DFT results

Formula, System, Method, Remark, Formation energy relative to 0.125 perovskite SrTiO3 + 0.875 perovskite SrZrO3 [meV per formula unit]
perovskite SrTiO3:Zr (7 Zr_Ti per 8 f.u.), "one quasi-random structure, cell and atomic positions fully optimized", PBEsol, not checked against measurements, 41.5